* GaBa2K2Ge2 (space group P42/mmc): a learned potential, on a structure that the potential relaxed and DFT didn't mean atomic volume of the structure optimised with a machine-learned potential and not with DFT 43.75 Å3/atom, ΔEf with both energy and relaxation from an ML potential instead of DFT -0.270 eV atom⁻¹, machine-learned force field energy above the hull of competing phases (MLFF-optimised geometry, not optimised by DFT) 185 meV per atom
* CuNiBaLi2N2 (space group I-4m2): a learned potential, on a structure that the potential relaxed and DFT didn't mean atomic volume of the structure optimised with a machine-learned potential and not with DFT 14.06 Å3/atom, ΔEf with both energy and relaxation from an ML potential instead of DFT -0.397 eV atom⁻¹, machine-learned force field energy above the hull of competing phases (MLFF-optimised geometry, not optimised by DFT) 19 meV per atom
* Al2CaF8 (space group P21): a learned potential, on a structure that the potential relaxed and DFT didn't mean atomic volume of the structure optimised with a machine-learned potential and not with DFT 11.86 Å3/atom, ΔEf with both energy and relaxation from an ML potential instead of DFT -3.975 eV atom⁻¹, machine-learned force field energy above the hull of competing phases (MLFF-optimised geometry, not optimised by DFT) 43 meV per atom
* Re7Tc2Ge (space group P-6m2): a learned potential, on a structure that the potential relaxed and DFT didn't mean atomic volume of the structure optimised with a machine-learned potential and not with DFT 14.51 Å3/atom, ΔEf with both energy and relaxation from an ML potential instead of DFT -0.006 eV atom⁻¹, machine-learned force field energy above the hull of competing phases (MLFF-optimised geometry, not optimised by DFT) 43 meV per atom
* ZrSi6 (space group Fmmm): a learned potential, on a structure that the potential relaxed and DFT didn't mean atomic volume of the structure optimised with a machine-learned potential and not with DFT 16.71 Å3/atom, ΔEf with both energy and relaxation from an ML potential instead of DFT 0.155 eV atom⁻¹, machine-learned force field energy above the hull of competing phases (MLFF-optimised geometry, not optimised by DFT) 438 meV per atom
* CoMo2As3 (space group Pnma): a learned potential, on a structure that the potential relaxed and DFT didn't mean atomic volume of the structure optimised with a machine-learned potential and not with DFT 15.22 Å3/atom, ΔEf with both energy and relaxation from an ML potential instead of DFT -0.287 eV atom⁻¹, machine-learned force field energy above the hull of competing phases (MLFF-optimised geometry, not optimised by DFT) 44 meV per atom
* Ta2Ni5Ir2Se (space group I4/mmm): a learned potential, on a structure that the potential relaxed and DFT didn't mean atomic volume of the structure optimised with a machine-learned potential and not with DFT 14.03 Å3/atom, ΔEf with both energy and relaxation from an ML potential instead of DFT -0.444 eV atom⁻¹, machine-learned force field energy above the hull of competing phases (MLFF-optimised geometry, not optimised by DFT) 23 meV per atom
* Bi2Tl2Li3Na (space group P-3m1): a learned potential, on a structure that the potential relaxed and DFT didn't mean atomic volume of the structure optimised with a machine-learned potential and not with DFT 23.46 Å3/atom, ΔEf with both energy and relaxation from an ML potential instead of DFT -0.370 eV atom⁻¹, machine-learned force field energy above the hull of competing phases (MLFF-optimised geometry, not optimised by DFT) 43 meV per atom
* LiIn4PbSb3 (space group P-43m): a learned potential, on a structure that the potential relaxed and DFT didn't mean atomic volume of the structure optimised with a machine-learned potential and not with DFT 31.41 Å3/atom, ΔEf with both energy and relaxation from an ML potential instead of DFT -0.126 eV atom⁻¹, machine-learned force field energy above the hull of competing phases (MLFF-optimised geometry, not optimised by DFT) 97 meV per atom
* IrMn3B (space group P4/mmm): a learned potential, on a structure that the potential relaxed and DFT didn't mean atomic volume of the structure optimised with a machine-learned potential and not with DFT 13.38 Å3/atom, ΔEf with both energy and relaxation from an ML potential instead of DFT -0.041 eV atom⁻¹, machine-learned force field energy above the hull of competing phases (MLFF-optimised geometry, not optimised by DFT) 267 meV per atom